Calculated properties

Crystal; Space group; Method; Remark; Result
Ca3C3Se; P3m1; r2SCAN shifted to the HSE06 gap; -; "calculated E_onset − E_g 0.24 eV; direct-transition absorption onset at α = 10 × 10⁴ cm⁻¹ 2.71 eV; optical absorption coefficient for vertical transitions at a wavelength of 589 nm 0.00 per μm; maximum theoretical PV efficiency for a 0.5-micrometer-thick absorber (direct absorption only) 14.2 %"
Hf3VSe8; R-3m; r2SCAN+rVV10; -; "magnitude of the spin contribution to the vanadium magnetic moment in the presence of SOC 1.43 μ_B; total spin magnetization with SOC 1.19 μB per formula unit"
orthorhombic PuRuB4; Pbam; r²SCAN; -; bulk modulus B_0 229 GPa
Li2Fe3SbO8; P63mc; r2SCAN+U; -; electron mass m* in the basal (ab) plane 2.6 mₑ
triclinic Cu(SCN)2 (copper(II) thiocyanate); P-1; r2SCAN+rVV10; -; magnetic moment per atom 0.0 μB per atom
triclinic C16H11N2OP; P-1; r2SCAN+rVV10; -; calculated smallest direct gap 2.99 eV
PmCu3S3; R-3; r²SCAN; 4f levels left out; "convex hull distance ΔE_hull 16 meV/atom; density ρ 5.65 g/cm3"
tetragonal PbSbSe2F; P4/nmm; r2SCAN+rVV10; -; "hole effective mass in the ab plane 0.041 mₑ; hole effective mass along c 9.1 mₑ"
hexagonal Zr2BBi; P63/mmc; r²SCAN; -; "spectral extent of optical hyperbolicity 0.00 eV; mean imaginary part of the interband dielectric function from 800 to 2500 nm 27"
Cr3Ir; Pm-3n; r²SCAN; -; "450 nm reflectance 59 %; 550 nm reflectance 61 %; 633 nm reflectance 59 %; 650 nm reflectance 60 %"
orthorhombic Mn2PdAu3; Cmmm; r²SCAN; -; magnitude of the spin contribution to the manganese magnetic moment in the presence of SOC 4.27 μ_B
monoclinic La2AgIn2; C2/m; r²SCAN; -; "interband ε_2 at 0.5 eV 54; interband ε_2 at 0.75 eV 40; interband ε_2 at 1 eV 28; interband ε_2 at 1.25 eV 24; interband ε_2 at 1.5 eV 20; interband ε_2 at 2 eV 18"
hexagonal AgTa3S6; P63/mcm; r²SCAN; -; "450 nm reflectance 32 %; 550 nm reflectance 28 %; 633 nm reflectance 24 %; 650 nm reflectance 24 %"
tetragonal RuZnSi4; I4/mcm; r²SCAN; -; "real relative permittivity (n² − k²) at 633 nm 25; imaginary part of the relative permittivity at 633 nm 25"
orthorhombic CaYIr6B4; Pmmm; r²SCAN; -; mean atomic volume 13 Å³/atom
tetragonal BaZn2Si2; I4/mmm; r²SCAN; -; "free-carrier plasma energy without interband screening 3.90 eV; minimum unscreened ħω_p over polarizations 3.16 eV; position of the lowest plasmon resonance 12.87 eV; solar absorptance of an opaque sample 49 %; daylight transmittance of a 10 nm film 20 %; spectral extent of optical hyperbolicity 0.00 eV"